Calculated properties

DFT (PBEsol) run on CrFeB8 (P2/m), -1.5% uniaxial strain along [100] (remark: doubtful) finished: mean density of states in a window of roughly ±0.2 eV centred on EF = 0.172 states/eV per atom
DFT (PBEsol) run on Sn2Pb3Si3 (P3m1) finished: mean density of states in a window of roughly ±0.2 eV centred on EF = 0.423 states/eV per atom